First-principles data

Calculations on CNSi2Ta4 in P-3m1, No. 164 with TPSS yield an average DOS within approximately ±0.2 eV of the Fermi level of 0.368 states/eV per atom.

Calculations on intermetallic BaSrPt in I4mm, No. 107 with GGA-PBEsol yield a bulk modulus K of 26 GPa.